Formula & Symmetry & Case & experiment & Theory & Remark & Result \\
\hline
Heusler MnPd$_{2}$Sn & - & - & saturation moment per atom = 1.05 μB (ground state) & DFT (LDA) & - & net magnetic moment 0.98 μB/atom \\
trigonal PtSe$_{6}$SnTi & P312 & - & - & DFT-HSE06 & - & calculated smallest direct gap 1.144 eV \\
hexagonal CoGeZr & P6$_{3}$/mmc & - & - & MACE-MPA-0 (machine-learned potential) & - & volume 15.8 Å³/atom \\
B11 AgTi & - & - & - & EAM (force field) & - & elastic constant C44 47.67 GPa; Poisson's ratio (Hill average) 0.358; longitudinal speed of sound in a polycrystal 4.277 km/s; transverse speed of sound in a polycrystal 2.012 km/s; elastic Debye temperature 258.7 K \\
orthorhombic Ca$_{2}$Co$_{2}$NSi & Immm & -0.5% isotropic strain within the (010) plane & - & PBEsol+DMFT & - & largest lasting moment of a d shell in the paramagnet 0.216 μB; largest instantaneous moment of a d shell 1.404 μB; mass enhancement of the quasiparticles 1.420 \\
tetragonal Nb$_{5}$Pt$_{2}$ & I4/mmm & - & - & MACE-MPA-0 (machine-learned potential) & - & lowest optical phonon at the zone centre (negative if imaginary) 62.81 cm⁻¹ \\
monoclinic O$_{8}$SnTi$_{3}$ & P2 & -0.75% [100] uniaxial strain & - & DFT-r2SCAN & - & longest distance from Ti to its first shell of neighbours 2.147 Å; mean transverse strain 0.267 % \\
orthorhombic Fe$_{5}$Hg & Cmmm & - & - & DFT-PBEsol & without LO-TO splitting & highest zone-center phonon frequency 306 cm-1 \\
tetragonal BaHf$_{2}$O$_{6}$Sr & P4/mmm & - & - & DFT-r2SCAN & - & volume 14.1 Å³/atom \\
Hf6ZrTiAs2 & P4/mmm & - & - & SevenNet-l3i5 (machine-learned potential) & - & lowest optical phonon at the zone centre (negative if imaginary) -87.45 cm⁻¹ \\
hexagonal CCdFO$_{3}$Rb & P$\bar{6}$m2 & - & - & DFT-PBEsol & - & formation energy -1.76 eV/atom \\
rhombohedral GaNiO$_{6}$Si$_{2}$ & R3 & ordered, space group R3, 100% unlike pairs & - & DFT-PBEsol & - & net magnetic moment 0.11 μB/atom \\
orthorhombic CdMg$_{3}$Se$_{4}$ & Pmm2 & - & - & HSE03 & - & calculated smallest direct gap 2.719 eV; median energy of the optical transitions 6.588 eV \\
rhombohedral CoOsZr$_{2}$ & R$\bar{3}$m & - & - & DFT-HSE06 & not the ground state & net magnetic moment 0.00 μB/atom \\
tetragonal Au$_{8}$Ge & I4/mmm & - & - & r2SCAN+rVV10+SOC & - & volume 17.2 Å³/atom \\
tetragonal AlAs$_{2}$GaNi$_{10}$ & I4/mmm & - & - & DFT-HSE06 & - & calculated band gap 0.00 eV \\
rhombohedral Cl$_{2}$Sr$_{2}$Te & R$\bar{3}$m & - & - & rev-vdW-DF2 & - & volume 33.5 Å³/atom \\
orthorhombic As$_{2}$CrNi$_{3}$ & Ibam & with the lattice vectors of CrPd$_{3}$As$_{2}$ & - & r2SCAN+rVV10 & - & density of states within about 0.4 eV of the Fermi level 0.790 states/eV per atom; spin polarisation near the Fermi level 2.81 %; largest spin moment on one atom 3.526 μB \\
tetragonal Co$_{5}$P$_{2}$Y$_{2}$ & P4/mmm & - & - & DFT-r2SCAN & - & net magnetic moment 0.15 μB/atom \\
orthorhombic IrTiZr & Imma & +0.5% isotropic strain within the (001) plane & - & PET-MAD-S 1.6 (machine-learned potential) & - & energy relative to the unstrained cell 0.490 meV/atom; mean in-plane stress, positive in tension 0.898 GPa \\
monoclinic S$_{2}$Se$_{3}$TeW$_{3}$ & Cm & shear strain of +6.75% between the [100] and [010] directions & - & r2SCAN+D3(BJ) & - & hole mass (harmonic mean over directions) 0.796 m_e; median energy of the optical transitions 4.181 eV; energy relative to the unstrained cell 23.51 meV/atom; shear stress 5.410 GPa \\
triclinic AgCa$_{4}$Mg$_{3}$Sr$_{4}$ & P1 & at a pressure of 2 GPa & - & DFT-PBEsol & doubtful: the cells may differ in a second way, such as a distortion that only some of them made, so their differences needn't come from the stated change & volume 33.4 Å³/atom \\
hexagonal MgPd$_{2}$Zr & P6$_{3}$/mmc & - & - & DFT-HSE06 & - & calculated band gap 0.00 eV \\
Heusler Co$_{2}$FeGa & - & - & - & WC & - & density of states within about 0.2 eV of the Fermi level 0.269 states/eV per atom; mean Fermi velocity 6.229 10⁵ m/s; spin polarisation near the Fermi level 60.41 %; largest spin moment on one atom 2.783 μB \\
hexagonal AuCoGe$_{2}$Pt$_{2}$ & P$\bar{6}$m2 & - & - & DFT (LDA) & - & volume 14.3 Å³/atom \\
tetragonal SeTe$_{2}$Zn$_{3}$ & I$\bar{4}$m2 & - & - & PET-MAD-S 1.6 (machine-learned potential) & - & shear modulus (Hill average) 26.45 GPa; Young's modulus (Hill average) 67.51 GPa; elastic constant C11 90.48 GPa; elastic constant C12 21.08 GPa; elastic constant C13 39.14 GPa; elastic constant C33 72.95 GPa \\
orthorhombic InS$_{6}$Y$_{3}$ & Cmc2$_{1}$ & -2.25% [100] uniaxial strain & - & DFT-HSE06 & - & volume 23.2 Å³/atom \\
Nb2MoRu & Fm-3m & - & - & SOGGA11 & - & density of states within about 0.2 eV of the Fermi level 0.562 states/eV per atom; shear modulus (Hill average) 88.10 GPa; Young's modulus (Hill average) 232.8 GPa; elastic constant C11 410.7 GPa; elastic constant C12 119.5 GPa; elastic constant C44 62.17 GPa \\
Au2Ag2Ga & C2/c & - & - & DFT-PBEsol & - & formation energy -0.10 eV/atom \\
monoclinic CuLa$_{2}$OP$_{2}$ & C2/m & - & - & DFT-r2SCAN & - & lattice constant a 15.11 Å; lattice constant b 4.152 Å; lattice constant c 10.03 Å; density 5.769 g/cm³; mean distance to the nearest neighbour 2.335 Å; β of the conventional cell 129.9 ° \\
tetragonal CuH$_{4}$NTe$_{4}$W & I$\bar{4}$ & - & - & r2SCAN+D3(BJ) & doubtful & mean electron effective mass 0.78 m_e \\
Nb3TeCl7 & P3m1 & - & - & PBEsol+DMFT & - & largest lasting moment of a d shell in the paramagnet 0.040 μB; largest instantaneous moment of a d shell 1.598 μB \\